formula & space group & case & functional & remark & result & expt. \\
\hline
tetragonal MgSn$_3$O$_4$ & I4mm, #107 & isolated sheet, 2-layer & PBE0@PBE & - & calculated bandgap energy 2.83 eV & - \\
tetragonal ZrCuSiAs & P4/nmm, #129 & - & GGA-PBEsol & - & cell length a 3.638 Å; c 9.513 Å; theoretical density 6.801 g/cm3; ⟨d$_{NN}$⟩ 2.572 Å; separation of the closest pair of atoms 2.492 Å & a = 3.674, c = 9.571 Å (ZrCuSiAs type) \\
ScInAl2N4 & I-4 & neutral N vacancy, 32-atom cell & GGA-PBEsol & - & calculated E$_{gap}$ (HOMO-LUMO) 0.000 eV & - \\
tetragonal SnSi$_4$C$_3$Ge$_2$ (100) & I$\bar{4}$m2, #119 & slab thickness = 6.9 Å & GGA-PBEsol & - & ⟨d$_{NN}$⟩ 2.004 Å; film thickness measured between the outermost atomic centers 6.611 Å; separation of the closest pair of atoms 1.804 Å & - \\
trigonal TaPbPCl & P3m1, #156 & isolated sheet, 1 ML & PBE+D3(BJ) & doubtful & electronic DOS in a window of about ±0.2 eV centered on the Fermi energy 0.350 states/eV per atom & - \\
gallium selenide & - & neutral Se vacancy (VSe) in a sheet, supercell size: 36 atoms & GGA-PBEsol & - & electron affinity 4.62 eV & - \\
tetragonal Mn2As & P4/nmm & (001) surface, 19.0 Å film & GGA-PBE & - & calculated bandgap energy 0.00 eV & - \\
orthorhombic Al$_5$P$_4$Sb & Imm2, #44 & - & GGA-PBEsol & doubtful: it includes the strain energy of another functional's geometry & formation energy from the elements -0.45 eV/atom & - \\
rhombohedral GaAlO$_3$ & R$\bar{3}$, #148 & neutral Ga vacancy (VGa), pure-element reservoirs, 40-atom supercell & GGA-PBEsol & - & energy of formation 9.20 eV & - \\
orthorhombic platinum silicide (001) & - & slab thickness = 12.0 Å & MACE-MPA-0 (machine-learned potential) & - & surface energy γ 1.39 J/m² & - \\
alpha-magnesium chloride & - & isolated sheet, 1 ML & HSE06@PBE & - & electron affinity 1.75 eV & - \\
orthorhombic FeNiB$_2$ (010) & Pmc2$_1$, #26 & slab thickness = 3.9 Å & r²SCAN & - & magnetic moment 0.54 μ_B/atom & - \\
ThSiO4 & I41/amd & (110) surface, 10.1 Å film & GGA-PBEsol & - & ionization energy 7.06 eV & - \\
monoclinic TiPtSe$_3$Te & Pm, #6 & isolated sheet, 2-layer & r2SCAN+rVV10 & doubtful & ionization energy 5.05 eV & - \\
4H-germanium & - & substitutional In atom (InGe) (site 1 of 2), 12.5% In doping & r²SCAN & - & cell length a 4.024 Å; c 13.75 Å; mean dopant-site bond length (CN = 4) 2.640 Å; volumetric strain based on volume per atom 5.710 % & - \\
B6P & R-3m & neutral B-on-P antisite, 28-atom cell, P-rich & SCAN & doubtful: it includes the strain energy of another functional's geometry & energy of formation 4.84 eV & - \\
o-hafnium oxide (100) & Pca2$_1$, #29 & slab thickness = 5.2 Å & AM05 & - & ionization energy 7.23 eV & - \\
CsCl-type iron rhodium (110) & - & slab thickness = 17.0 Å & optB88-vdW & - & calculated bandgap energy 0.00 eV & - \\
Sc2Ge2Se5 & P-3m1 & sheet, 1 layer & rVV10 & - & electron affinity 5.05 eV & - \\
NbZrCN & P4/mmm & (110) surface, 4.5 Å film & GGA-PBEsol & - & calculated bandgap energy 0.00 eV & - \\
TaWSe$_4$ & - & Sb substituting for Ta (SbTa) in a sheet, 25% Sb doping & GGA-PBE & doubtful: the average over energy may be far from the value at the Fermi level itself, and can even change the other way & electronic DOS in a window of about ±0.4 eV centered on the Fermi energy 0.296 states/eV per atom & - \\
monoclinic HfTiV$_2$O$_8$ & Pm, #6 & - & GGA-PBEsol & - & mean atomic volume 16.6 Å³ per atom & - \\
α-tin monosulfide (010) & - & slab thickness = 6.0 Å & GGA-PBE & - & surface energy γ 0.38 J/m² & - \\
cubic potassium antimonide & - & neutral Sb vacancy (VSb), supercell size: 32 atoms & GGA-PBEsol & - & mean outward relaxation of the nearest neighbours around the defect -0.038 Å; largest displacement of a host atom 0.302 Å & - \\
orthorhombic MgSn$_2$O$_5$ & Cmcm, #63 & - & rigid-ion Morse (force field) & - & mean atomic volume 13.0 Å³ per atom & - \\
ZrSnS4 & P2/m & sheet, 2 layers & r2SCAN+rVV10 & - & electron affinity 6.36 eV & - \\
K2Y2SO3 & Pm & - & GGA-PBEsol & - & static dielectric constant 18.7 & - \\
TiSiC2 & P3m1 & - & HSE03 & - & calculated lowest direct band-gap energy E$_{dir}$ 1.542 eV & - \\
HfSiC2 & R3m & (11-20) surface, 8.2 Å film & GGA-PBE & - & calculated lowest direct band-gap energy E$_{dir}$ 0.863 eV & - \\
hexagonal NbMoSe$_4$ & P$\bar{6}$m2, #187 & S substituting for Se (SSe) (next to 3 Nb), 1 out of 16 & rev-vdW-DF2 & - & cell length a 3.379 Å; c 12.62 Å; mean dopant-site bond length (CN = 3) 2.453 Å; volumetric strain based on volume per atom -0.750 % & - \\
rhombohedral InGaScAlO$_6$ & R3, #146 & - & GGA-PBEsol & - & theoretical density 5.516 g/cm3; ⟨d$_{NN}$⟩ 1.952 Å; cell length a 5.130 Å; c 13.97 Å; mean Al–neighbor distance (6 nearest neighbors) 1.937 Å; mean Sc–neighbor distance (6 nearest neighbors) 2.126 Å & - \\
Li12WMoN8 & P-4m2 & neutral Li vacancy (site 1 of 4), 44-atom cell & WC & - & calculated largest E$_g$ near the Fermi energy 2.738 eV; calculated E$_{gap}$ (HOMO-LUMO) 0.000 eV & - \\